{"formula": "Mg2GaPN4", "sg": "Pmn21", "case": "+1.6% biaxial strain in the (001) plane", "xc": "r²SCAN+D3(BJ)", "static dielectric constant": 9}
{"formula": "AuIn2LaO6", "sg": "P-1", "xc": "DFT (PBEsol)", "static dielectric constant": 15}
{"formula": "N2NaTa", "sg": "I-42d", "xc": "DFT (PBEsol)", "static dielectric constant": 11}
{"formula": "ClF2Rb", "sg": "R-3m", "xc": "DFT (r2SCAN)", "static dielectric constant": 6}